Simulation summary

Within RPBE//rev-vdW-DF2, C2H5(ads) → CH3(ads) + CH2(ads) on Co(0001) is found to have an activation barrier from the adsorbed reactant of 1.11 eV. Within PBE0-D3(BJ), the gas-phase reaction PH2(tBu) + NH3 → PH(tBu)(NH2) + H2 (remark: not checked against measurements; the barrier from the reactants' complex may be much higher) is found to have an activation enthalpy at 298 K (one step, from separated reactants) of 230.6 kJ/mol and an activation entropy at 298 K and 1 bar (one step, from separated reactants) of -155 J/(mol K).